Simulation summary

RPBE run on CoTa₂ (Fm3̄m), on the lattice of CoCu2 finished: density of states within about 0.2 eV of the Fermi level = 1.337 states/eV per atom, mean Fermi velocity = 3.435 10⁵ m/s, spin polarisation near the Fermi level = -0.93 %, largest spin moment on one atom = 0.090 μB
PET-OMAD-S (machine-learned potential) run on ScInO₃ (R3c), -4.5% biaxial strain in the (0001) plane, other dimensions held (remark: without LO-TO splitting) finished: highest zone-center phonon = 717 cm⁻¹
PET-OMAD-S (machine-learned potential) run on ordered Cd₁.₅Zn₁.₅CTe (Cmm2) finished: formation energy = 0.5 eV per atom
r2SCAN run on AuCuSn2 (P3m1) finished: volume = 21 Å³ per atom
LDA run on PdS₂ (Pbca), -1% uniaxial strain along [001] (remark: doubtful) finished: density of states within about 0.4 eV of the Fermi level = 0.240 states/eV per atom
PET-OMat-S (machine-learned potential) run on NiAl₂O₄ spinel, -0.75% uniaxial strain along [110] finished: volume = 10 Å³ per atom
PBE run on GaIn₂BP₄ (Pm) (remark: doubtful: the gap is so narrow that the bands may be inverted) finished: hole mass (harmonic mean over directions) = 0.169 m_e
PBEsol run on Nb₂AlC MAX phase finished: elastic constant C33 = 311.5 GPa, elastic constant C44 = 149.6 GPa